Computed values

Crystal	System	Functional	Remark	ΔG<sub>rxn</sub> at 700 K and 1 bar [kJ/mol]
gas-phase reaction AlMe2Et → AlHMe2 + C2H4	-	ωB97M-V//PBE0-D3(BJ)	not checked against measurements	23
gas-phase reaction MnCp(CO)2(NCMe) → MnCp(CO)(NCMe) + CO	NCMe: acetonitrile	ωB97M-V//PBE0-D3(BJ)	this method missed its lab check; unsure, as CCSD(T) disagrees	13
the gas-phase reaction Cu(hfac)(PF3) → Cu(hfac) + PF3	hfac: hexafluoroacetylacetonato	ωB97M-V//PBE0-D3(BJ)	this method missed its lab check	10
gas-phase reaction TiH(OMe)3 → Ti(OMe)3 + H	-	ωB97M-V//PBE0-D3(BJ)	not checked against measurements	152